According to r²SCAN, cubic AgAcO₃ [Pm3̄m, #221] has a cell volume per atom of 13.9 Å³ per atom.
According to r²SCAN, VBO4 [C2221] has a crystal density of 2.53 g/cm3 and a cohesive energy per atom of 6.19 eV/atom.
At the r²SCAN level, cubic Gd₃S₄ [I4̄3d, #220] shows a formation enthalpy of -2.28 eV/atom.
According to r²SCAN, L1₀-ordered AuAg has a cell volume per atom of 17.4 Å³ per atom.
According to HSE, monoclinic HgK₄O₃ [C2/m, #12] has a calculated Eg of 2.34 eV.
At the r²SCAN level, monoclinic NaGeVO₅ [C2/c, #15] shows a cell volume per atom of 11.5 Å³ per atom.
At the GGA-PBE level, cubic FeTi₆Sb₂ [Fm3̄m, #225] shows a magnetic moment per atom of 0.00 μB per atom.
According to GGA-PBE, rhombohedral AuLuO₂ [R3̄m, #166] has a cell volume per atom of 16.1 Å³ per atom.